| Formula | Theory | Remark | Formation energy ΔE_f with respect to solid ruthenium and gaseous HF, PH3 and H2 [eV] |
|---|---|---|---|
| Ru(PF2)(PF3)(ads) on Ru(0001) | RPBE//rev-vdW-DF2 | the same calculation in rev-vdW-DF2 missed its lab check | -2.88 |